Computed values

Compound; Space group; Case; Method; Result
MoPt4; I4/m, no. 87; under biaxial strain of +1% in the (001) plane, other dimensions fixed; HSE06; "density of electronic states g(E) within roughly 0.2 eV on either side of the Fermi level 0.656 states/eV per atom; ΔE vs. the undeformed cell 5.768 meV per atom; average of the two in-plane principal stresses (tension taken as positive) 5.989 GPa"
V2Co3Ni; Cmmm, no. 65; 10 GPa; r2SCAN; density of electronic states g(E) within roughly 0.2 eV on either side of the Fermi level 1.079 states/eV per atom